With derived from perturbation theory for the dielectric response (r2SCAN), we obtain for Li2Sn2Te3 (R-3m) a highest principal index of refraction of 4.16 and a mean Born dynamical charge on Sn of 4.79 e.